DFT results

[optB88-vdW] InGa₆As₄Sb₃ [P1], neutral point defect Sb_Ga (site 2 of 6), 28-atom supercell: total spin moment per cell = 0.094 Bohr magnetons, maximum local spin moment = 0.012 Bohr magnetons